{"formula": "gas-phase dissociation InBr3(py)⁻ → InBr2(py) + Br⁻", "case": "py: pyridine", "xc": "ωB97M-V//ωB97X-D3(BJ)", "remark": "not checked against measurements", "dissociation energy at 0 K [eV]": 1.55}
{"formula": "clean Cu(111)", "case": "one impact of a neutral 50 eV Ar atom, incident along the normal, aimed at a point 0.1 Å from the middle of the widest gap between the top atoms, on a line that passes 1.36 Å from Cu at the top and 1.47 Å from Cu at the top, slab at 0 K, depths below the host's highest atom, negative above it", "xc": "r2SCAN molecular dynamics", "remark": "one trajectory, not a mean", "ΔPE at 22.7 fs [eV]": 20.59, "ΔPE at 29.2 fs [eV]": 17.17, "ΔPE at 90.4 fs [eV]": 26.40, "ΔPE at 213.7 fs [eV]": 20.02, "ΔPE at 301.7 fs [eV]": 16.57, "ΔPE at 353 fs [eV]": 15.10}
{"formula": "otherwise H-covered Si(110)", "case": "reaction NH3(g) → NH2* + H* (dissociative adsorption) at two top atoms that surface each other across a trough (bare Si and bare Si), 1.25 nm² cell", "xc": "r2SCAN+rVV10", "ZPE shift of the forward reaction barrier, from the adsorbed state [eV]": -0.15, "ΔE_ZPE of the TS with respect to the separated reactants [eV]": -0.04, "zero-point vibrational energy (ZPVE) correction to the adsorption energy of the reactant before it reacts [eV]": 0.11, "change in the product's energy relative to the separated reactants on including ZPE [eV]": -0.02}
{"formula": "bare α-Al2O3(0001)", "case": "surface Al atom (bonded to 5 O; 1.5 Å below the adsorbate-free surface's top heavy atom) beside reacted SiMe3(OH) (split into C2H7OSi (on Al and O) and CH3 (on Al)), coverage 0.73 per nm²", "xc": "r2SCAN on r2SCAN+rVV10 geometries", "remark": "other products may be lower", "net Bader charge of the aluminum atom in the ground state [e]": 2.50, "Bader charge of Al with the core hole (hole charge included) [e]": 2.95}
{"formula": "amorphous Ga-Zn mixed oxide with a molar Ga-to-Zn ratio of 2:1", "case": "O atom (bonded to 2 Ga and 1 Zn at 1.79 to 2.08 Å), defect-free, quenched sample 1", "xc": "LAK on r2SCAN geometries", "remark": "such values missed their lab check; a learned potential made the glass; the sign means little, as η is near 1", "¹⁷O QCC (C_Q) [MHz]": 3.67}
{"formula": "Si_i near the SiO2/Si3N4 interface", "case": "6.6 Å into the amorphous Si3N4 from interface 2, bonded to 4 N at charge +4, bonded to 1 H + 2 N + 1 Si at charge -2", "xc": "HSE06 hybrid DFT", "remark": "one site in one model", "net spin magnetic moment in charge state -1 [μB]": 1, "d_min of the Si atom (bond to N, q = -1) [Å]": 1.702, "IAO-based partial atomic charge on Si at total charge -1 [e]": 0.74, "max. Hirshfeld spin per atom (Si, q = -1) [μB]": 0.52}
{"formula": "electron-impact cracking of HfCl(NH3) gas to HfCl⁺ + NH3 + 2e⁻", "xc": "ωB97M-V//ωB97X-D3(BJ)", "remark": "not checked against measurements; spin-contaminated", "thermodynamic energy threshold E_thr at 0 K [eV]": 8.05}
{"formula": "gaseous TaCl4(NHMe)", "case": "name: tetrachloro(methylamido)tantalum", "xc": "ωB97M-V//ωB97X-D3(BJ)", "remark": "not checked against measurements", "vertical ionization energy [eV]": 10.08, "adiabatic IP [eV]": 8.89, "vertical electron affinity [eV]": 2.00, "electron affinity E(optimized neutral) − E(optimized anion) [eV]": 2.27, "negative-ion vertical detachment energy [eV]": 2.58}
{"formula": "clean W(110)", "case": "tetrakis(dimethylamido)zirconium adsorbed, 1.13 nm² cell", "xc": "r2SCAN+rVV10", "μ_cell(after adsorption) − μ_cell(before adsorption), positive for the positive end outward [e Å]": 1.15, "ΔWF upon adsorption [eV]": -1.85, "ΔZPE for adsorption [eV]": 0.05, "harmonic-limit adsorption entropy at 250 °C, 1 bar [J/(mol K)]": -311}
{"formula": "Ru(0001), with a quarter layer of O in hcp hollows (2×2)", "case": "Al atom (bonded to 2 H and N, and to O of the surface) of intact adsorbed AlH3(NMe3), coverage 0.99 per nm²", "xc": "RPBE ΔSCF on r2SCAN+rVV10 geometries", "remark": "not checked against measurements; at best metastable, as a reacted form is lower", "core-level Al 2p3/2 binding-energy shift (relative to Al bonded to 3 H and N in gaseous AlH3(NMe3), after adding the adsorbate-free surface's work function) [eV]": -0.46}
{"formula": "a free-standing (110) film of 6 cation layers cut from tetragonal (P42/nmc) Hf0.5Zr0.5O2", "case": "indexed on a 3.6 × 3.6 × 5.2 Å cell, Hf and Zr in alternate planes, with 1 HCl taken up on each face per 26 Å² cell", "xc": "r2SCAN+rVV10", "remark": "not checked against measurements; it may have no barrier to the lower form; only metastable", "surface stress component parallel to the 5.06 Å lattice vector (positive = tensile) [N/m]": -3.63, "transverse surface stress (90° to the 5.06 Å cell axis, tensile > 0) [N/m]": -2.60, "magnitude of the shear component of the surface stress along the 5.06 Å axis [N/m]": 0.01}
{"formula": "gaseous IrCp(CO)(NH3)⁺", "case": "doublet, cation of: ammine(carbonyl)(cyclopentadienyl)iridium", "xc": "ωB97X-D3(BJ)", "Hirshfeld spin population on the carbonyl ligand": 0.11, "ammine ligand spin population (Hirshfeld)": 0.04}
{"formula": "an isolated pair of neutral Rb and Ba atoms", "case": "lowest electronic state found, spin-unrestricted", "xc": "scalar-relativistic r2SCAN", "⟨S²⟩ value at R = 2.4 Å": 0.99, "⟨S²⟩ value at R = 2.6 Å": 1.00, "⟨S²⟩ value at R = 2.8 Å": 1.01, "⟨S²⟩ value at R = 3 Å": 1.01, "⟨S²⟩ value at R = 3.25 Å": 1.01, "⟨S²⟩ value at R = 3.5 Å": 1.02}
{"formula": "a-TiO2 with a surface OH coverage of 4.1 per nm²", "case": "bis(dimethylamino)dimethylsilane adsorbed, 1.46 nm² cell", "xc": "transition-state theory on rev-vdW-DF2//r2SCAN+rVV10", "remark": "not checked against measurements; one patch of a glass that a learned potential made", "Arrhenius activation energy of molecular desorption at 250 °C [eV]": 0.99, "log10 of the molecular desorption rate constant in s⁻¹ at 150 °C": 8.9, "log10 of the molecular desorption rate constant in s⁻¹ at 250 °C": 11.1, "log10 of the molecular desorption rate constant in s⁻¹ at 350 °C": 12.7}
{"formula": "gaseous TaF5(PH3)", "case": "name: pentafluoro(phosphine)tantalum", "xc": "ωB97X-D3(BJ)", "zero-point energy correction [eV]": 1.047}
{"formula": "β-Si3N4(0001) surface bearing 6.0 NH2 and 6.0 NH per nm², with adsorbed SnCl4", "case": "coverage 0.67 per nm², intact", "xc": "HSE06-D3//r2SCAN+rVV10", "remark": "not checked against measurements", "adsorbate binding energy E_b (more negative = stronger binding) [eV]": -1.33}
{"formula": "gas-phase DEA reaction PHCl2 + e⁻ → PCl2⁻ + H", "xc": "PBE0-D3(BJ)//ωB97X-D3(BJ)", "remark": "not checked against measurements", "thermodynamic energy threshold E_thr at 0 K [eV]": 1.42}
{"formula": "the aqueous cleavage of the Si-N bond of Si(NH2)3-NHSi(NH2)3 (a cluster model of silicon nitride) by acid hydrolysis with H3O⁺", "case": "3 further explicit waters, etchant at 1 mol/L, associative path", "xc": "ωB97M-V/C-PCM//B3LYP-D4", "remark": "this method missed its lab check; probably overstates the barrier, as another protonated group would leave first; another path, with a much lower barrier, may be taken instead; ωB97M-V's Si-N barriers are far below those from measured etch rates", "overall free-energy barrier ΔG‡ (25 °C, largest climb from the reactants or any earlier minimum) [kJ/mol]": 58.9, "lg(k/s⁻¹) per bond from Eyring theory at 25 °C and c(etchant) = 1 mol/L": 2.5}
{"formula": "amorphous HfO2 with 6.7 OH per nm²", "case": "reaction [C2H5O]* + HfCl4 → Cl* + [C2H5O]HfCl3 at a full inhibitor layer of ethanol (bound by EtOH + OH* → C2H5O* + H2O; 5.9 per nm²), less one molecule per cell,, 1.19 nm² cell, gas at 10 Pa", "xc": "transition-state theory on r2SCAN+rVV10", "remark": "not checked against measurements; from a constrained structure, not a true saddle; one patch of a glass that a learned potential made; the top may be a constrained point on the way into the layer; with estimated vibrations", "Arrhenius activation energy of the surface reaction starting from the adsorbed state at 250 °C [eV]": 0.14, "log10(A / s⁻¹) for the reaction from the adsorbed state at 250 °C": 12.1, "log10 of the rate constant from the adsorbed state in s⁻¹ at 250 °C": 10.7, "log10 of the reaction probability at 250 °C": -1.3}
{"formula": "substitutional Ti on the Si site at the (112)[1-10] symmetric tilt grain boundary of C11b MoSi2", "case": "1.22 solute atoms per nm²", "xc": "r2SCAN meta-GGA", "remark": "not checked against measurements", "segregation energy from the same sort of site in bulk MoSi2 (negative if bound) at the most stable site [eV]": -1.28}
{"formula": "Ir", "sg": "Fm-3m", "case": "vacancy-assisted hafnium migration, on Ir's site, paired with a vacancy of Ir", "xc": "PBEsol on r2SCAN geometries", "remark": "the same calculation in r2SCAN missed its lab check on differences between solutes", "activation energy for diffusion including vacancy formation, thermal equilibrium vacancies [eV]": 4.53, "activation energy for diffusion with a frozen-in vacancy concentration [eV]": 2.69}
{"formula": "ZrGa2 intermetallic", "sg": "Cmmm", "case": "r2SCAN structure, axes a < c < b", "xc": "r2SCAN meta-GGA", "Sharvin conductance per unit area through the (111) plane [×10¹⁵ S/m²]": 0.420}
{"formula": "the gas-phase dissociative electron attachment e⁻ + IrF(NH2) → Ir(NH2) + F⁻", "xc": "PBE0-D3(BJ)//ωB97X-D3(BJ)", "remark": "not checked against measurements; a ground state's spin is unsure", "thermodynamic energy threshold E_thr at 0 K [eV]": 1.42}
{"formula": "InGaZnO4 in the amorphous phase", "case": "Ga atom (bonded to 5 O and 1 H; to 5 O without the defect; 1.95 Å from the defect) at an O vacancy holding one H (charge -1; as H on metal; the missing O was bonded to 2 Ga and 2 Zn; nearest metals Zn at 2.0 Å, Ga at 2.0 Å, Zn at 2.0 Å, Ga at 2.4 Å and Zn at 3.3 Å)", "xc": "r2SCAN meta-GGA", "remark": "not checked against measurements; a learned potential made the glass; metals trap two of the electrons, and in HSE06 such forms are almost never as stable as charge +1; without the cell's charged background, about 0.2 eV higher per unit of positive charge; with the core hole its sign may differ", "Ga 1s binding energy shift without final-state effects, relative to the Ga average in the defect-free film [eV]": -0.02, "initial-state Ga 1s core-level shift (CLS) from the same atom's binding energy in the pristine structure [eV]": -0.15}